{"formula": "trigonal Ga₃NPAs", "sg": "P3m1", "xc": "PBEsol", "theoretical density [g/cc]": 5.087, "average distance from each atom to its closest neighbor [Å]": 2.171, "cell parameter a [Å]": 3.687, "lattice parameter c [Å]": 9.122, "Ga-site bond distance averaged over the first neighbor shell [Å]": 2.242}
{"formula": "monoclinic WHfS₂Se₂", "sg": "Pm", "xc": "r2SCAN+D3(BJ)", "theoretical density [g/cc]": 7.660, "average distance from each atom to its closest neighbor [Å]": 2.485, "cell parameter a [Å]": 5.956, "cell parameter along the b axis [Å]": 3.372, "lattice parameter c [Å]": 12.62, "angle β between the conventional lattice vectors a and c [degrees]": 90.40}
{"formula": "TaMo2W4Al", "sg": "P4/mmm", "xc": "r²SCAN", "theoretical density [g/cc]": 14.75, "average distance from each atom to its closest neighbor [Å]": 2.743, "cell parameter a [Å]": 4.483, "lattice parameter c [Å]": 6.357, "average Mo-site bond length (8 nearest neighbors) [Å]": 2.748}
{"formula": "tetragonal Ti₄CAs", "sg": "I4̄m2", "xc": "PBEsol", "theoretical density [g/cc]": 4.763, "average distance from each atom to its closest neighbor [Å]": 2.166, "cell parameter a [Å]": 4.606, "lattice parameter c [Å]": 9.149, "average As-site bond length (6 nearest neighbors) [Å]": 2.349}